| Compound | Symmetry | System | Method | Remark | Defect formation energy [eV] |
|---|---|---|---|---|---|
| ScTi5N6 | C2/m | neutral N vacancy (site 2 of 2), 36-atom cell, from the pure elements | DFT (r2SCAN) | - | 3.25 |
| NbRhCoGa | I-4m2 | neutral Nb-on-Rh antisite, 32-atom cell, from the pure elements | DFT-PBEsol | - | 1.83 |
| Zn7SSe6 | Imm2 | neutral interstitial Zn, vs. pure elements, 28 atoms/cell | hybrid DFT (HSE06) | - | 3.21 |
| Cd5Hg2S6Se | Imm2 | neutral antisite S on the Hg sublattice (next to 4 S), vs. pure elements, 28 atoms/cell | r2SCAN+D3(BJ)-ATM | doubtful: it includes the strain energy of another functional's geometry | 1.76 |